[r2SCAN molecular dynamics] initially bare Si(100), with buckled dimers (p(2×2)), then modified (added HBr: 0.8 per nm²), recoil ejection of SiBr from the surface, kick along the outward normal to the group SiBr as a whole, which has 3 Si-Si bonds to the surface and whose Si lies 2.09 Å below the highest atom, 1.18 nm² cell at 0 K, one trajectory after a recoil of 17.86 eV: magnetic moment within the SiBr's atomic spheres (at 9.28 fs) = 0.00 μB, magnetic moment within the SiBr's atomic spheres (at 18.97 fs) = 0.00 μB, magnetic moment within the SiBr's atomic spheres (at 28.92 fs) = 0.00 μB, magnetic moment within the SiBr's atomic spheres (at 39.22 fs) = 0.00 μB, magnetic moment within the SiBr's atomic spheres (at 51.72 fs) = 0.00 μB, magnetic moment within the SiBr's atomic spheres (at 62.96 fs) = 0.00 μB